DFT results

2H-AlN, defect pair of Hf incorporated on the Al sublattice and Zr incorporated on the Al sublattice (HfAl–ZrAl), charge 0, spin 1, about Cs symmetry, nucleus: Al with 4 N at 1.87 to 1.92 Å, 4.67 Å from the atom with the most spin by DFT-HSE06 (remark: the ground state is unsure; the isotropic part lacks core polarization) => isotropic ²⁷Al hyperfine coupling a 8.82 MHz, axial ²⁷Al hyperfine coupling b (A∥ = a + 2b) 0.47 MHz
alpha-Al₂O₃ (space group R3̄c, no. 167), defect pair of C incorporated on the O sublattice and Zr incorporated on the Al sublattice (CO–ZrAl), charge 0, spin 1/2, about C1 symmetry, nucleus: Al with 6 O at 1.85 to 1.98 Å, 4.56 Å from the atom with the most spin by r2SCAN on HSE06 geometries (remark: the isotropic part lacks core polarization) => isotropic ²⁷Al hyperfine coupling a 7.51 MHz, axial ²⁷Al hyperfine coupling b (A∥ = a + 2b) 0.87 MHz